Calculated properties

alpha-AlF₃, Siᵢ; r²SCAN (remark: the spin is unsure; a lower state may be missing; this charge state isn't settled); μ_Si in the PAW sphere at defect charge state q = -1 0.28 μ_B